First-principles data

When Ba5Bi2O2 (Ima2) is calculated with r2SCAN, the formation energy is -1.91 eV/atom.
We ran HSE06 on weberite-type La3TaO7 (Cmcm) and found that its formation energy is -3.48 eV/atom.
When Rb2Mn3Te4 (Ibam) is calculated with r2SCAN, the formation energy is -0.94 eV/atom.
We ran HSE06 on ordered Zr0.25Ti0.75GeO3 (#107) and found that its formation energy is -2.23 eV/atom.
We ran r2SCAN+U on MnMg6SrO8 (#123) and found that its formation energy is -2.69 eV/atom.
When Ti8Si (#139) is calculated with r2SCAN, the formation energy is -0.16 eV/atom.
We ran r2SCAN on C14 HfFe2 (P63/mmc) and found that its formation energy is -0.24 eV/atom.
When SnIn4S8 (#160) is calculated with r2SCAN+rVV10, the formation energy is -0.70 eV/atom.
We ran r2SCAN+rVV10 on Pd7Se4 (#18) and found that its formation energy is -0.30 eV/atom.
We ran HSE06 on TiSr2Na4As4 (#9) and found that its formation energy is -0.89 eV/atom.
When Li2MnSnSe4 (I-4) is calculated with r2SCAN, the formation energy is -0.97 eV/atom.
When BeY2CaO5 (#62) is calculated with r2SCAN, the formation energy is -3.43 eV/atom.
We ran r2SCAN on Al3Hf3C5 (#194) and found that its formation energy is -0.71 eV/atom.
When ZnAs2 (P21/c) is measured, the formation enthalpy is -7.6 kcal/mol (298 K). We ran r2SCAN+rVV10 on ZnAs2 (#98) and found that its formation energy is -0.13 eV/atom.
We ran r2SCAN+rVV10 on AlYCO (#166) and found that its formation energy is -1.84 eV/atom.
We ran r2SCAN+rVV10 on NaSi2P3 (#36) and found that its formation energy is -0.28 eV/atom.